Simulation summary

compound  space group  functional  maximum local magnetic moment [μB]  saturation magnetization [T]  magnetic energy difference ΔE = E_other − E_FM (lowest-energy other order) [meV per magnetic atom]
In26MoP27  F-43m, No. 216  r2SCAN+rVV10  0.56  0.00  -3